DFT results

an O vacancy with 2 N in place of 2 O beside it near the interface of amorphous Al2O3 on amorphous In3GaZn2O8, 0.4 Å into the amorphous In3GaZn2O8 from interface 1 | hybrid DFT (HSE06) (remark: one site in one model; the glass itself may hold the carrier; involves a charge at which two N have bonded as N2 or its anion; includes a wider rearrangement of the stack; an unsure charge correction; this method missed its lab check) | (+5/+1) charge transition level above the VBM of amorphous In3GaZn2O8: 1.83 eV